- tetragonal Au₂TlY₂ (P4/mbm, No. 127): r²SCAN spectral width of the hyperbolic region 0.00 eV, chroma √(a*² + b*²) 5, L* 80, CIELAB a* 0.00, b* color value (+ yellow, − blue) 5, lowest principal plasma energy 3.13 eV
- PtCu4Al2 (C2/m): r²SCAN spectral width of the hyperbolic region 0.00 eV, chroma √(a*² + b*²) 18, L* 81, CIELAB a* 10, b* color value (+ yellow, − blue) 15, lowest principal plasma energy 5.63 eV
- tetragonal PRh₄Si (P4/mmm, No. 123): r²SCAN spectral width of the hyperbolic region 0.00 eV, chroma √(a*² + b*²) 7, L* 75, CIELAB a* -2, b* color value (+ yellow, − blue) -6, lowest principal plasma energy 7.18 eV
- cubic Ca₂CdIn (Fm3̄m, No. 225): r²SCAN spectral width of the hyperbolic region 0.00 eV, chroma √(a*² + b*²) 7, L* 78, CIELAB a* 1, b* color value (+ yellow, − blue) -7, lowest principal plasma energy 5.40 eV
- rhombohedral HgLi₉ (R3̄m, No. 166): r²SCAN spectral width of the hyperbolic region 0.00 eV, chroma √(a*² + b*²) 2, L* 97, CIELAB a* -1, b* color value (+ yellow, − blue) 2, lowest principal plasma energy 4.87 eV
- hexagonal BaHgPb (P6₃/mmc, No. 194): r2SCAN+rVV10 spectral width of the hyperbolic region 0.00 eV, chroma √(a*² + b*²) 7, L* 76, CIELAB a* 5, b* color value (+ yellow, − blue) 4, total solar absorptance of a smooth, flat surface 46 %
- rhombohedral CdPtSn (R3̄m, No. 166): r²SCAN spectral width of the hyperbolic region 0.00 eV, chroma √(a*² + b*²) 19, L* 82, CIELAB a* 8, b* color value (+ yellow, − blue) 17, lowest principal plasma energy 6.78 eV
- hexagonal GaLi₂Zn (P6₃/mmc, No. 194): r2SCAN+rVV10 spectral width of the hyperbolic region 0.21 eV, chroma √(a*² + b*²) 11, L* 74, CIELAB a* -7, b* color value (+ yellow, − blue) 8, lowest principal plasma energy 4.63 eV
- tetragonal NaNb₂O₆Ta₂ (P4/mmm, No. 123): r2SCAN+rVV10 spectral width of the hyperbolic region 0.00 eV, chroma √(a*² + b*²) 5, L* 68, CIELAB a* -4, b* color value (+ yellow, − blue) 1, lowest principal plasma energy 3.20 eV
- LiNiIn2 (Fm-3m): r²SCAN spectral width of the hyperbolic region 0.00 eV, chroma √(a*² + b*²) 9, L* 82, CIELAB a* -8, b* color value (+ yellow, − blue) 4, lowest principal plasma energy 6.77 eV
- 1T-titanium(IV) telluride: r2SCAN+D4 spectral width of the hyperbolic region 0.00 eV, chroma √(a*² + b*²) 4, L* 65, CIELAB a* -1, b* color value (+ yellow, − blue) -4, lowest principal plasma energy 1.68 eV
- hexagonal PbPd (P6₃/mmc, No. 194): r²SCAN spectral width of the hyperbolic region 0.00 eV, chroma √(a*² + b*²) 12, L* 87, CIELAB a* 1, b* color value (+ yellow, − blue) 12, lowest principal plasma energy 5.54 eV
- LuB2C2 (P4/mbm): r2SCAN+rVV10 spectral width of the hyperbolic region 0.15 eV, chroma √(a*² + b*²) 19, L* 64, CIELAB a* 11, b* color value (+ yellow, − blue) 16, lowest principal plasma energy 5.31 eV
- orthorhombic Te₆Th₂Tl (Immm, No. 71): r2SCAN+rVV10 spectral width of the hyperbolic region 1.10 eV, chroma √(a*² + b*²) 5, L* 64, CIELAB a* 2, b* color value (+ yellow, − blue) -5, lowest principal plasma energy 0.23 eV
- tetragonal Pb₃Sr₂ (P4/mbm, No. 127): r²SCAN spectral width of the hyperbolic region 0.00 eV, chroma √(a*² + b*²) 8, L* 79, CIELAB a* -2, b* color value (+ yellow, − blue) 8, lowest principal plasma energy 3.60 eV
- rhombohedral COTi₂ (R3̄m, No. 166): r²SCAN spectral width of the hyperbolic region 0.63 eV, chroma √(a*² + b*²) 25, L* 77, CIELAB a* -4, b* color value (+ yellow, − blue) 24, lowest principal plasma energy 3.32 eV
- rhombohedral Au₄Sn₅ (R3m, No. 160): r2SCAN+rVV10 spectral width of the hyperbolic region 0.00 eV, chroma √(a*² + b*²) 1, L* 92, CIELAB a* -1, b* color value (+ yellow, − blue) 1, lowest principal plasma energy 6.31 eV
- tetragonal Cu₆S₄Tl (I4/mmm, No. 139): r²SCAN spectral width of the hyperbolic region 0.00 eV, chroma √(a*² + b*²) 2, L* 61, CIELAB a* 0.00, b* color value (+ yellow, − blue) 2, lowest principal plasma energy 0.91 eV
- ZrTe3 (P21/m): r2SCAN+D4 spectral width of the hyperbolic region 0.25 eV, chroma √(a*² + b*²) 3, L* 67, CIELAB a* 3, b* color value (+ yellow, − blue) 1, lowest principal plasma energy 0.67 eV
- tetragonal Ag₂Te₆Tl₃ (I4/mmm, No. 139): r2SCAN+rVV10 spectral width of the hyperbolic region 1.09 eV, chroma √(a*² + b*²) 17, L* 68, CIELAB a* 13, b* color value (+ yellow, − blue) 10, lowest principal plasma energy 0.46 eV
- hexagonal titanium diboride: r2SCAN+rVV10 spectral width of the hyperbolic region 0.00 eV, chroma √(a*² + b*²) 5, L* 79, CIELAB a* 0.00, b* color value (+ yellow, − blue) 5, lowest principal plasma energy 3.55 eV
- tsumoite (bismuth monotelluride): r2SCAN+rVV10 spectral width of the hyperbolic region 0.00 eV, chroma √(a*² + b*²) 4, L* 87, CIELAB a* -1, b* color value (+ yellow, − blue) -4, total solar absorptance of a smooth, flat surface 37 %
- chalcopyrite cadmium tin diarsenide: r2SCAN+rVV10 spectral width of the hyperbolic region 0.00 eV, chroma √(a*² + b*²) 7, L* 68, CIELAB a* 4, b* color value (+ yellow, − blue) 5, total solar absorptance of a smooth, flat surface 62 %
- tetragonal HfIS (P4₂/mmc, No. 131): r2SCAN+rVV10 spectral width of the hyperbolic region 1.25 eV, chroma √(a*² + b*²) 5, L* 60, CIELAB a* -4, b* color value (+ yellow, − blue) -4, lowest principal plasma energy 1.02 eV